## Mn2IF3 in #7
r2SCAN+U results
theoretical band gap: 3.53 eV

## Cr3IrS6 in #148
hybrid DFT (HSE06) results
theoretical lowest direct bandgap: 1.66 eV

## Na2CuNiF6 in #14
DFT (r2SCAN) results
ρ: 4.13 g/cm³
formation energy with respect to competing phases: 4 meV/atom
E_coh: 4.03 eV/atom

## Lu2Zn2O5 in #12
DFT (r2SCAN) results
theoretical band gap: 3.08 eV

## Be2B6O11 in #2, compare: mixture
LDA against the same mixture relaxed again results
energy above the competing phase assemblage in the local-density approximation: 10 meV/atom

## Zn2HfGeO6 in #132
DFT (r2SCAN) results
V/N: 11.4 Å³ per atom

## AgAlI4(1 0 0) in #82
DFT (r2SCAN) results
ionization energy: 6.63 eV

## RbCoO2 in #15
r2SCAN+U results
ρ: 4.48 g/cm³
formation energy with respect to competing phases: 23 meV/atom
measured: RbCoO2 (orthorhombic, Pbca): density 4.46 g/cm³ (powder, directly measured, not X-ray density)